Simulation summary

Q: What does r2SCAN meta-GGA give for the GaRh2BaAs (100) surface in I4mm, no. 107 (slab thickness = 6.3 Å)?
A: The DOS near EF (about ±0.2 eV) is 0.680 states/eV per atom.

Task: estimate the GGA-PBEsol result for the Pd3IrAs8 (0001) surface in R-3, no. 148 (slab thickness = 6.9 Å).
Answer: DOS near EF (about ±0.2 eV) 0.513 states/eV per atom

Task: estimate the r2SCAN meta-GGA result for Sn2IrEu in Cmcm, no. 63.
Answer: DOS near EF (about ±0.2 eV) 1.214 states/eV per atom, DOS spin polarization near EF 72.40 % and highest spin moment of any atom 6.461 μ_B

Task: estimate the r2SCAN meta-GGA result for Sn4Co3 in R-3m, no. 166.
Answer: DOS near EF (about ±0.2 eV) 0.764 states/eV per atom